Calculated properties

[r2SCAN] Au4Cu [C2/m]: lattice constant a = 9.384 Å, lattice constant b = 3.741 Å, lattice constant c = 6.635 Å
[vdW-DF] In2GaN3 [P-3m1, no. 164], (10-10) surface, 11.0 Å thick film: work function = 4.90 eV
[r2SCAN] CoPd2 [C2/m, no. 12], (100) surface, 4.8 Å thick film: work function = 4.77 eV
[r2SCAN] Ni3AuSn6 [R-3m, no. 166], (11-20) surface, 6.4 Å thick film: mean distance to the nearest neighbour = 2.594 Å, distance between the film's outermost nuclei = 4.679 Å, shortest distance between two atoms = 2.524 Å
[PBEsol] ordered Sb2S0.5Te2.5, 2D slab: lattice constant a = 4.170 Å, lattice constant b = 7.213 Å, height between the outermost atoms = 7.357 Å
[PBEsol] ScInGaN3 [P3m1, no. 156], V_{Ga}[0] defect (site 2 of 2), 36 atoms/cell (remark: doubtful: the cell isn't fully relaxed): net spin moment of the cell = 0.120 μB, largest spin moment on one atom = 0.593 μB
[PET-OMat-S (machine-learned potential)] SrNiAgGe [P4/nmm]: formation energy = -0.35 eV per atom
[r2SCAN+SOC] In4BiTe3 [I4/mmm, no. 139], V_{In}[0] defect (next to 1 Bi and 5 Te), 32-atom supercell, referenced to the pure elements (remark: doubtful: it includes the strain energy of another functional's geometry): formation energy = 0.53 eV
[HISS] Sc2GaSn3 [I41/amd, no. 141]: density of states within about 0.4 eV of the Fermi level = 0.365 states/eV per atom
[PBEsol] Mg2ZnHgSSe3 [Pm] (remark: doubtful): mean electronic relative permittivity = 6.901, long-wavelength refractive index (mean over directions) = 2.627
[PBEsol] PdAu3Al [C2/m, no. 12]: formation energy = -0.33 eV per atom
[PBEsol] ordered Sr0.5Ca0.5Si2 [I-4m2, no. 119], Mg_{Ca} defect, 1 out of 5: substitution energy = 1.97 eV
[HSE06+D3(BJ)] Ti2Sn2SSe7 [P1, no. 1], V_{Se}[0] defect (site 4 of 5), 36-atom supercell, referenced to the pure elements (remark: doubtful: it includes the strain energy of another functional's geometry): formation energy = 0.87 eV
[PBEsol] YScAlInN4 [P2/m, no. 10]: volume = 11.6 Å³ per atom
[HSE06] PtAgCuAl3 [Pmm2, no. 25]: density of states within about 0.4 eV of the Fermi level = 0.348 states/eV per atom
[r2SCAN] WAu9Sn2 [P1, no. 1], intermediate pair: density of states within about 0.4 eV of the Fermi level = 0.446 states/eV per atom